First-principles data

Q: What does r²SCAN ΔSCF on r²SCAN+rVV10 geometries give for a surface Co atom (bonded to 9 Co, and to Mo of the adsorbate; 0.1 Å below the adsorbate-free surface's top heavy atom) beside the adsorbed product of the step MoO2Cl2 → MoO2Cl* + Cl* on adsorbate-free Co (0001) facet (coverage 1.19 per nm²) (remark: its lab check passed, but had no case like this; the product may have lower forms; about the mean of a spin-split line)?
A: The core-level Co 2p3/2 binding-energy shift (relative to the substrate's own line) is 0.17 eV, the initial-state part of the Co 2p3/2 shift (relative to the substrate's own line) is 0.00 eV and the final-state (screening) part of the Co 2p3/2 shift (relative to the substrate's own line) is 0.17 eV.